Computed values

| Formula | Symmetry | System | Method | Remark | Result |
|---|---|---|---|---|---|
| α-quartz silica | - | sulfur–vacancy defect pair (S_O–V_Si), charge +1, spin 1/2, about C1 symmetry, nucleus: S with 2 O at 1.57 to 1.59 Å, part of the defect and with the most spin | r²SCAN on HSE06 geometries | this charge is never the stable one | net unpaired spin inside the atomic Voronoi polyhedron 0.534 electrons |
| β-silicon nitride | - | technetium-for-silicon substitution, charge +1, spin 1, about Cs symmetry, nucleus: Si with 4 N at 1.72 to 1.75 Å, 3.09 Å from the atom with the most spin, mean of 2 alike | DD-PBE0 on HSE06 geometries | - | net unpaired spin inside the atomic Voronoi polyhedron 0.011 electrons |
| Si₂N₂O (disilicon dinitride oxide) | Cmc2₁, no. 36 | aluminum–fluorine defect pair (Al_Si–F_O), charge -1, spin 1/2, about C1 symmetry, nucleus: Si with 1 O at 1.63 Å and 3 N at 1.71 to 1.73 Å, 3.1 Å from the atom with the most spin | DD-PBE0 on HSE06 geometries | this charge is never the stable one | net unpaired spin inside the atomic Voronoi polyhedron 0.014 electrons |
| AlN (aluminum nitride) | - | sulfur–zinc defect pair (S_N–Zn_Al), charge +1, spin 1/2, about Cs symmetry, nucleus: Zn with 3 N at 1.91 to 2.14 Å and 1 S at 2.23 Å, part of the defect, 2.14 Å from the atom with the most spin | DD-PBE0 on HSE06 geometries | - | net unpaired spin inside the atomic Voronoi polyhedron 0.050 electrons |
| GaN (gallium nitride) | - | zinc–zinc defect pair (Zn_Ga–Zn_Ga), charge 0, spin 1, about Cs symmetry, nucleus: Ga with 4 N at 1.93 to 1.95 Å, 1.93 Å from the atom with the most spin | PBEsol on HSE06 geometries | probably depends on the cell's size | net unpaired spin inside the atomic Voronoi polyhedron 0.000 electrons |
| zincblende Si₀.₅Ge₀.₅ | F4̄3m, no. 216 | tantalum-for-silicon substitution, an ordered alloy, charge 0, spin 1/2, about D2d symmetry, nucleus: Ta with 4 Ge at 2.53 Å, part of the defect and with the most spin | PBEsol on HSE06 geometries | - | net unpaired spin inside the atomic Voronoi polyhedron 0.653 electrons |
| 4H-silicon carbide | - | defect pair of a fluorine-for-carbon substitution and a vanadium-for-silicon substitution, 4H polytype, charge +2, spin 1, on the hexagonal site of C and the quasi-cubic site of Si, about C1 symmetry, nucleus: Si with 4 C at 1.85 to 1.91 Å, 3.1 Å from the atom with the most spin, mean of 2 alike | DD-PBE0 on HSE06 geometries | - | net unpaired spin inside the atomic Voronoi polyhedron 0.008 electrons |
| corundum (alumina) | - | fluorine–zirconium defect pair (F_O–Zr_Al), charge +1, spin 1/2, about C1 symmetry, nucleus: F with 2 Al at 1.79 to 1.98 Å and 1 Zr at 2.12 Å, part of the defect, 2.12 Å from the atom with the most spin | PBEsol on HSE06 geometries | - | net unpaired spin inside the atomic Voronoi polyhedron 0.083 electrons |
| HfO₂ (hafnium oxide) | Pca2₁, no. 29 | aluminum–nitrogen defect pair (Al_Hf–N_O), charge +1, spin 1/2, on the O site with 3 Hf at a mean 2.10 Å, about C1 symmetry, nucleus: Hf with 6 O at 2.03 to 2.20 Å and 1 N at 2.34 Å, 2.34 Å from the atom with the most spin | DFT-HSE06 | the electron may be partly the host's own | net unpaired spin inside the atomic Voronoi polyhedron -0.009 electrons; local p-channel spin population (PAW-sphere projection) -0.001 electrons; integrated d spin density inside the atomic PAW sphere -0.008 electrons |
| HfSiO₄ (hafnium silicate) | I4₁/amd, no. 141 | lanthanum–phosphorus defect pair (La_Hf–P_Si), charge -1, spin 1/2, about C1 symmetry, nucleus: P with 4 O at 1.58 to 1.68 Å, part of the defect and with the most spin | r²SCAN on HSE06 geometries | this charge is never the stable one | net unpaired spin inside the atomic Voronoi polyhedron 0.485 electrons |
| monoclinic zirconia | - | aluminum–tantalum defect pair (Al_Zr–Ta_Zr), charge +1, spin 1/2, about C1 symmetry, nucleus: Ta with 7 O at 1.95 to 2.26 Å, part of the defect, 4.04 Å from the atom with the most spin | DFT-HSE06 | a lower, rearranged state exists | net unpaired spin inside the atomic Voronoi polyhedron 0.000 electrons |
| cubic yttrium oxide | Ia3̄, no. 206 | bismuth-for-yttrium substitution, charge -1, spin 1/2, on the Y site with 6 O at a mean 2.28 Å, about C3 symmetry, nucleus: Bi with 6 O at 2.37 to 2.61 Å, part of the defect and with the most spin | DD-PBE0 on HSE06 geometries | this charge is never the stable one | net unpaired spin inside the atomic Voronoi polyhedron 0.462 electrons |
| GaP (gallium phosphide) | - | zinc–hydrogen defect pair (Zn_Ga–Hᵢ), charge -1, spin 1/2, about Cs symmetry, nucleus: P with 1 H at 1.51 Å, 3 Ga at 2.34 to 2.58 Å and 1 Zn at 2.42 Å, 2.58 Å from the atom with the most spin | PBEsol on HSE06 geometries | this charge is never the stable one | net unpaired spin inside the atomic Voronoi polyhedron 0.099 electrons |
| rutile (titanium dioxide) | - | technetium-for-titanium substitution, charge +1, spin 1, about C2 symmetry, nucleus: Ti with 6 O at 1.88 to 2.03 Å, 3.01 Å from the atom with the most spin, mean of 2 alike | DFT-HSE06 | - | net unpaired spin inside the atomic Voronoi polyhedron 0.007 electrons; l = 0 projected spin population in the atom's PAW sphere 0.003 electrons; local p-channel spin population (PAW-sphere projection) 0.002 electrons; integrated d spin density inside the atomic PAW sphere 0.004 electrons |
| ordered Hf₀.₅Zr₀.₅O₂ | Pc, no. 7 | strontium–tantalum defect pair (Sr_Hf–Ta_Hf), polar orthorhombic phase, Hf and Zr in alternate (001) planes, charge 0, spin 1/2, about C1 symmetry, nucleus: Hf with 7 O at 2.03 to 2.26 Å, 2.08 Å from the atom with the most spin | PBEsol on HSE06 geometries | this charge is never the stable one | net unpaired spin inside the atomic Voronoi polyhedron -0.009 electrons |
| Si (silicon) | - | gold–chromium defect pair (Au_Si–Crᵢ), charge +1, spin 1, about C3v symmetry, nucleus: Si with 3 Si at 2.33 Å and 1 Au at 2.36 Å, 4.95 Å from the atom with the most spin | DD-PBE0 on HSE06 geometries | may be spin-contaminated | net unpaired spin inside the atomic Voronoi polyhedron -0.158 electrons |
| C (carbon) | Fd3̄m, no. 227 | tin–vacancy pair (Sn_C–V_C), charge +1, spin 1/2, about C2h symmetry, nucleus: Sn with 6 C at 2.09 to 2.10 Å, part of the defect, 2.09 Å from the atom with the most spin | DD-PBE0 on HSE06 geometries | - | net unpaired spin inside the atomic Voronoi polyhedron 0.003 electrons |
| InP (indium phosphide) | - | phosphorus–silicon defect pair (P_In–Si_In), charge +2, spin 1/2, about Cs symmetry, nucleus: In with 4 P at 2.55 to 2.62 Å, 6.15 Å from the atom with the most spin | r²SCAN on HSE06 geometries | - | net unpaired spin inside the atomic Voronoi polyhedron 0.018 electrons |
| GaAs (gallium arsenide) | - | tantalum-for-gallium substitution, charge 0, spin 1, about Td symmetry, nucleus: Ga with 4 As at 2.45 to 2.46 Å, 4.04 Å from the atom with the most spin, mean of 12 alike | DD-PBE0 on HSE06 geometries | - | net unpaired spin inside the atomic Voronoi polyhedron 0.022 electrons |
| argutite (germanium dioxide) | - | platinum-for-germanium substitution, charge +1, spin 1/2, about D2h symmetry, nucleus: Ge with 6 O at 1.85 to 1.92 Å, 2.94 Å from the atom with the most spin, mean of 2 alike | DD-PBE0 on HSE06 geometries | - | net unpaired spin inside the atomic Voronoi polyhedron -0.001 electrons |
| Ge (germanium) | - | silicon–hydrogen defect pair (Si_Ge–Hᵢ), at the measured lattice, charge 0, spin 1/2, about C3v symmetry, nucleus: Ge with 4 Ge at 2.43 to 2.45 Å, 3.71 Å from the atom with the most spin, mean of 3 alike | r²SCAN on HSE06 geometries | this charge is never the stable one; probably depends on the cell's size | net unpaired spin inside the atomic Voronoi polyhedron 0.013 electrons |
| bixbyite indium oxide | - | magnesium–silicon defect pair (Mg_In–Si_In), charge +1, spin 1/2, on the In site with 6 O at a mean 2.18 Å and the In site with 6 O at a mean 2.19 Å, about C1 symmetry, nucleus: Si with 4 O at 1.66 to 1.70 Å, part of the defect, 2.81 Å from the atom with the most spin | DD-PBE0 on HSE06 geometries | a lower, rearranged state exists | net unpaired spin inside the atomic Voronoi polyhedron -0.005 electrons |